Pd2Cu7 (P-31m), (11-20) surface, 6.8 Å film; DFT-LDA (remark: doubtful: it includes the strain energy of another functional's geometry); surface energy per unit area: 2.15 J/m2
Zr2Pt2Ga (C2/c), (100) surface, 13.3 Å film; DFT (PBEsol); surface energy per unit area: 2.09 J/m2
(001)-oriented Co₂Pt surface (I4₁/amd), 5.5 Å thin film; N12 (remark: doubtful: it includes the strain energy of another functional's geometry); surface energy per unit area: 2.20 J/m2
Al2Si2O7 (P21/c), (010) surface, 9.3 Å film; rigid-ion Morse (force field); surface energy per unit area: 1.70 J/m2
(101̄0)-oriented CoAl₃ surface (P3̄m1), 14.6 Å thin film; EAM (force field); surface energy per unit area: 1.51 J/m2
Co2PtCu2 (Immm), (110) surface, 8.4 Å film; r2SCAN meta-GGA; surface energy per unit area: 1.59 J/m2
(100)-oriented NdRu₂Ge₂ surface (I4/mmm), 4.2 Å thin film; DFT (PBEsol); surface energy per unit area: 1.95 J/m2
(112̄0)-oriented ordered Ba₀.₅Sr₀.₅AgZn surface (P3̄m1), 6.9 Å thin film; HSE06 hybrid DFT (remark: doubtful: it includes the strain energy of another functional's geometry); surface energy per unit area: 0.63 J/m2